## tetragonal Co2IrZn [P4/mmm]
AM05 results
calculated band gap: 0.00 eV

## LiCuIn2Te4 [I-42m]
DFT (LDA) results
calculated band gap: 0.35 eV

## tetragonal BaSr2SnN [P4/mmm]
hybrid DFT (HSE06) results
calculated band gap: 0.00 eV

## rhombohedral CdLuAsS [R3m], on the lattice of CdInAsS
hybrid DFT (HSE06) results
calculated band gap: 1.69 eV

## AlB2-type TaB2 [P6/mmm]
HISS results
calculated band gap: 0.00 eV
experiment: band gap = 0 eV (metallic, no gap)

## SrPbTi2O6 [Pmm2]
hybrid DFT (HSE06) results
calculated band gap: 3.44 eV
experiment: Pb0.5Sr0.5TiO3 (alloy): optical gap = 3.55 eV (film)

## In4PN2Sb [Pm]
DFT (PBEsol) results
calculated band gap: 0.00 eV

## rhombohedral RbBa2AgBr6 [R3]
DFT (PBEsol) results
calculated band gap: 3.05 eV

## triclinic CaVBr5Cl [P1]
r2SCANh results
calculated band gap: 1.43 eV

## tetragonal PbS2 [I4/mcm], +3.6% uniaxial strain along [100]
r2SCAN+SOC results
calculated band gap: 0.00 eV

## RbN3 [R-3m]
DD-PBE0 results
calculated band gap: 7.51 eV

## monoclinic BaSr2ZnTe4 [P2/m]
rSCAN results
calculated band gap: 0.80 eV